Computed values

Rh2Ni3 [I4/mmm] by PBEsol => formation energy 0.07 eV/atom
Nb4Rh4Sn3Sb [P-43m] by PBEsol => formation energy -0.48 eV/atom
Pb2Sn2S3Se [Cm] by r²SCAN => formation energy -0.54 eV/atom
Hf6CNO [P312] by r²SCAN => formation energy -1.31 eV/atom
Mg2SiGeSb4 [I-4] by r²SCAN+rVV10 => formation energy -0.10 eV/atom
Nb4AlC2P [P-6m2] by TM => formation energy -0.75 eV/atom
TiMo2Mn [F-43m] by HSE06 => formation energy 0.36 eV/atom
SrAgZnGa [R3m] by r²SCAN+rVV10 (remark: doubtful: it includes the strain energy of another functional's geometry) => formation energy -0.28 eV/atom
ordered PbGe0.5Sn0.5 [R-3m] by optB86b-vdW (remark: doubtful: it includes the strain energy of another functional's geometry) => formation energy 0.25 eV/atom
Ta2Se5 [C2/m] by HSE06 (remark: doubtful: it includes the strain energy of another functional's geometry) => formation energy -0.50 eV/atom
In3PSb2 [P3m1] by r²SCAN => formation energy -0.23 eV/atom
SbAsS3 [Pmn21] by r²SCAN+D3(BJ) => formation energy -0.27 eV/atom